Computed values

Crystal, Case, Theory, Remark, Result
palladium in place of an zirconium atom in amorphous Ru50Zr50, averaged over sites, PBEsol on r²SCAN geometries, not checked against measurements; a learned potential made the glass; some hops end in hardly any well; only 1 site gave a value; sites were chosen for an easy hop of the host's atom, hopping barrier to a neighbouring vacant Zr site 0.42 eV
palladium in place of an zirconium atom in amorphous Zr41Si11N48, averaged over sites, RPBE on r²SCAN geometries, not checked against measurements; a learned potential made the glass; other atoms move most in some hops; some hops don't start from their lowest state; sites were chosen for an easy hop of the host's atom, hopping barrier to a neighbouring vacant Zr site 0.52 eV
K on Zr's site in amorphous ZrB2, mean over sites, RPBE on r²SCAN geometries, not checked against measurements; a learned potential made the glass; only 2 sites gave a value; sites were chosen for an easy hop of the host's atom, "hopping barrier to a neighbouring vacant Zr site 0.33 eV; vacancy-mechanism activation energy referenced to Zr self-diffusion, ΔEm − Eb with Eb positive for attraction -1.83 eV"